Calculated properties

Q: What does ωB97X-D3(BJ) give for the transition state of the gas-phase reaction Ru(dmbd)(CO)2 + Si(NH2)(OSiH3)3 → RuH(NHSi(OSiH3)3)(dmbd)(CO)2 (singlet path; second reactant: a molecular model of an amino group on oxide; surface modeled: silicon oxynitride; dmbd: 2,3-dimethylbutadiene)?
A: The length of the H-N bond being cleaved is 1.58 Å, the Mayer bond order (MBO) of the H–N bond being broken is 0.19, the length of the forming Ru–H bond is 1.59 Å, the MBO(Ru···H) for the bond being formed is 0.64, the length of the forming Ru–N bond is 2.15 Å and the MBO(Ru···N) for the bond being formed is 0.51.

Q: What does rev-vdW-DF2 give for the band of the Si-N stretch of NH2 bonded to Si (mixed with the motion of the slab's own bonds; one mode per cell) at the reacting site after the step N-H* + SiMe3(NMe2) → N-SiMe2(NMe2)* + CH4 on β-Si3N4(0001) with surface densities of 6.0 nm⁻² for NH2 and 6.0 nm⁻² for NH (1.5 nm² per periodic cell) (remark: not checked against measurements; the product may have lower forms)?
A: The infrared intensity per cell for polarization perpendicular to the surface is 5.1 km/mol.

Task: estimate the transition-state theory on rev-vdW-DF2//r2SCAN+rVV10 result for the reaction MoO2Cl2 → MoO2Cl* + Cl* at a full inhibitor layer of trimethoxy(propyl)silane (bound by Si(nPr)(OMe)3 → SiC6H15O3* + ½ H2; 1.9 per nm²) on Ru (0001), bare (supercell area 1.57 nm², p_gas = 10 Pa) (remark: not checked against measurements; from a constrained structure, not a true saddle; the adsorbed precursor is ionized, so this holds only at about one per cell; the inhibitors move aside, over an unknown barrier; the rate leaves out the wait in a deeper state, so may be far too fast; the top may be a constrained point on the way into the layer; with estimated vibrations).
Answer: log10(k/s⁻¹) from the adsorbed state at 400 °C 6.7

Q: What does r2SCAN+rVV10 give for Sn-substituted Pca2₁ HfO2, 25% of cation sites (0 GPa, Hf24Sn8O64 quasirandom supercell, single configuration)?
A: The εr^S (static, mean) is 21.8, the static dielectric tensor component ε11 at fixed strain, with 1 along the long axis a is 17.8, the static dielectric tensor component ε22 at constant strain is 22.5 and the clamped static relative permittivity along the polar axis c is 24.9.